| Formula | Space group | Case | Functional | Remark | Result | experiment |
|---|---|---|---|---|---|---|
| Rb2Pd3Te4 | Fddd | - | MACE-MPA-0 (machine-learned potential) | - | enthalpy of formation -0.64 eV/atom | - |
| indium gallium aluminum arsenide In2GaAl2As5 | No. 160 | - | DFT (PBEsol) | - | compression modulus 64 GPa | - |
| indium gallium oxide In3GaO6 | No. 146 | - | HSE06@PBE | - | theoretical largest energy gap near the Fermi level 2.903 eV; theoretical HOMO-LUMO energy gap ΔEHL 2.903 eV | - |
| LiBi | P4/mmm | (110) surface, 11.8 Å film | rSCAN | doubtful: it includes the strain energy of another functional's geometry | γ_surf 0.30 J/m^2 | - |
| zirconium cobalt hydride ZrCoH3 | No. 63 | (100) facet, thickness t = 5.3 Å | DFT (PBE) | - | density of electronic states g(E) within roughly 0.2 eV on either side of the Fermi level 0.445 states/eV per atom; spin polarisation in the vicinity of the Fermi level 5.16 %; largest atomic spin magnetic moment 0.971 μ_B | - |
| Mn-Sn compound Mn3Sn | No. 194 | - | DFT (PBE) | - | total magnetic moment per atom 1.30 μB per atom | - |
| Y2AlSnSi2 | C2/m | - | DFT (PBEsol) | - | density of electronic states g(E) within roughly 0.2 eV on either side of the Fermi level 0.385 states/eV per atom | - |
| BBaF2InO3 | No. 190 | neutral vacant B site, 48-atom simulation cell | DFT (r2SCAN) | - | net spin magnetization integrated over the cell 3 μ_B; largest atomic spin magnetic moment 0.694 μ_B | - |
| platinum nickel germanide PtNiGe | No. 59 | (100) facet, thickness t = 5.6 Å | DFT (PBEsol) | - | γ_surf 1.46 J/m^2 | - |
| indium gallium selenide InGaSe2 | No. 164 | - | DFT (LDA) | doubtful: the gap is so narrow that the bands may be inverted | hole eff. mass (directional harmonic avg.) 0.082 m_0 | - |
| CoNi2Al3 | Cmmm | (100) surface, 6.1 Å film | DFT (PBEsol) | - | E_vac − EF 4.88 eV | - |
| Mg-Zn compound Mg7Zn | No. 187 | - | DFT (PBE) | - | Hill-averaged shear modulus GH 17.41 GPa; aggregate Young's modulus Y (VRH) 45.33 GPa; mixing enthalpy (reference states: Mg and Zn, both in space group P63/mmc) -5.012 meV atom⁻¹; VRH Poisson's ratio 0.301; longitudinal acoustic velocity (polycrystalline average) 5.210 km/s; transverse sound velocity vt of the polycrystalline aggregate 2.778 km/s | - |
| Nb-Mn compound NbMn | No. 166 | (10-10) facet, thickness t = 4.3 Å | DFT (PBE) | doubtful | E_vac − EF 3.94 eV | - |
| WCr2Si6 | C222 | - | DFT (PBEsol) | - | lattice parameter a 4.480 Å; length of lattice vector b 7.711 Å; lattice constant c 6.415 Å | - |
| GeS4Si | No. 82 | P at the S position, substituted fraction x = 1/20 | DFT (LDA) | doubtful: it includes the strain energy of another functional's geometry | substitution energy 2.09 eV | - |
| nickel sulfide Ni3S4 | No. 141 | - | DFT (r2SCAN) | - | lattice parameter a 6.641 Å; lattice constant c 9.392 Å | - |
| InSbSeTe2 | No. 160 | - | PET-OMat-S+D3(BJ) (machine-learned potential) | - | enthalpy of formation -0.24 eV/atom | - |
| zirconium vanadium cobalt silicide ZrVCoSi2 | No. 119 | - | PET-OMat-S (machine-learned potential) | - | second-order elastic constant C44 40.15 GPa; VRH Poisson's ratio 0.388 | - |
| Lu-Ga compound LuGa3 | No. 221 | (111) facet, thickness t = 9.6 Å | DFT (r2SCAN) | - | γ_surf 1.05 J/m^2 | - |
| Li-Mg-Pt compound LiMg2Pt | No. 166 | +2% biaxial strain in the (111) plane | WC | - | density of electronic states g(E) within roughly 0.4 eV on either side of the Fermi level 0.354 states/eV per atom | - |
| Co-Pd-Pt-Ni compound Co2Pd3PtNi2 | No. 38 | - | PET-OMat-S (machine-learned potential) | - | compression modulus 160 GPa | - |
| BiPO4 | Cmcm | (001) surface, 14.4 Å film | HSE06@PBE | - | theoretical smallest valence-to-conduction band gap at the same k-point 5.312 eV | - |
| vanadium oxide VO2 | - | (100) slab, t ≈ 9 Å, outermost O atoms replaced with S | AM05 | - | total magnetic moment per atom 0.32 μB per atom | - |
| tantalum niobium phosphide TaNbP2 | No. 25 | (010) facet, thickness t = 5.0 Å | DFT (r2SCAN) | - | γ_surf 2.83 J/m^2 | - |
| ε-InSe | - | - | PBE+D3(BJ) | - | enthalpy of formation -0.48 eV/atom | InSe (phase not stated): formation enthalpy = -118 kJ/mol, or -0.6115 eV/atom (298.15 K) |
| Ge2HfSi2Ti | No. 22 | Sc at the Hf position, 12.5% Sc doping | DFT (r2SCAN) | - | density of electronic states g(E) within roughly 0.4 eV on either side of the Fermi level 0.327 states/eV per atom | - |
| Tl-Bi compound TlBi | No. 216 | - | r2SCAN+SOC | - | density of electronic states g(E) within roughly 0.2 eV on either side of the Fermi level 0.169 states/eV per atom; mean Fermi velocity ⟨vF⟩ 6.877 10⁵ m/s | - |
| STeTi | No. 156 | two-dimensional crystal, 2 layers thick | DFT (r2SCAN) | - | E_vac − EF 5.16 eV | - |
| Ca3Cl2Cu2O4 | No. 139 | (101) facet, thickness t = 3.8 Å | DFT (r2SCAN) | - | density of electronic states g(E) within roughly 0.2 eV on either side of the Fermi level 0.284 states/eV per atom | - |
| BiSeTeTl | No. 160 | (11-20) facet, thickness t = 8.7 Å | PET-OMat-S (machine-learned potential) | - | γ_surf 0.22 J/m^2 | - |
| NaScBi2Sb2 | Amm2 | Pb substituting for Bi (8-fold site), 25% Pb | DFT (LDA) | - | density of electronic states g(E) within roughly 0.4 eV on either side of the Fermi level 0.394 states/eV per atom | - |
| L21 Ru2SnTi | - | (110) facet, thickness t = 8.8 Å | DFT (r2SCAN) | - | E_vac − EF 4.32 eV | - |